When NiCu [Cmmm, #65] is calculated with EAM (force field), the total energy with respect to the P4/nmm structure is 8.83 meV per atom.